Simulation summary

With hybrid DFT (HSE06), we obtain for rubidium tetrabromoaurate in #15 a calculated minimum direct energy gap of 2.49 eV.